Computed values

| crystal | symmetry | theory | remark | electron effective mass [m0] |
|---|---|---|---|---|
| Ca2NbO6Sc | I4/m | GGA-PBE | doubtful | 1.00 |